Computed values

| formula | symmetry | case | functional | result |
|---|---|---|---|---|
| Al2Cu | I4/mcm, #140 | Ru_Cu + O_i defect complex, θ-phase supercell with 96 lattice sites | r²SCAN | Ru–O distance in the lowest-energy configuration found 3.82 angstrom |
| gas-phase silylation Ru(acac)2(CO)2 + SiH2Cl2 → Ru(SiHCl2)(acac)(CO)2 + Hacac | - | Hacac: acetylacetone (enol), acac: acetylacetonate | ωB97X-D3(BJ) | bond length r(Ru–O) (reactant 1, reacting bond) 2.05 angstrom; Ru-O Mayer BO (reacting bond, reactant 1) 0.96; net charge on the Ru atom in reactant 1 by Hirshfeld partitioning 0.45 e; separation between the H and Si atoms of the second reactant's reacting bond 1.47 angstrom; second-reactant Mayer bond order for the H–Si bond that undergoes reaction 0.94 |